Computed values

HISS gives interstitial C near the interface of nitrided SiO2 on the polar faces of 4H-SiC (1.2 Å into the amorphous SiO2 from interface 1, the Si face, (0001), of 4H-SiC against nitrided SiO2, bonded to 1 C + 1 H at charge +2, bonded to 1 C + 1 H + 2 Si at charge -2) (remark: one site in one model; a metastable level in HSE06; the defect moves or rebonds away from this site; the same calculation in HSE06 missed its lab check) a (0/-1) charge transition level above the VBM of 4H-SiC of 3.55 eV and a (-1/-2) charge transition level above the VBM of 4H-SiC of 3.59 eV.